Within r2SCANh, a neutral Zn vacancy in RbLiZnSe2 (space group I-4m2) (25-atom cell) (remark: doubtful: the moment doesn't fit the electron count, so bands are partly filled on this k-mesh) is found to have a computed largest eigenvalue gap in the neighborhood of the Fermi level of 3.223 eV, a computed energy separation between the highest filled and lowest empty states of 0.000 eV, a net magnetic moment of the simulation cell (spin only) of 0.752 μB and a maximum local spin moment of 0.081 μB. The (110) face of AgScF4 (space group P2_1/c, monoclinic) (9.7 Å thick layer) was studied in hybrid DFT (HSE06), where its CBM depth below vacuum equals 3.4 eV.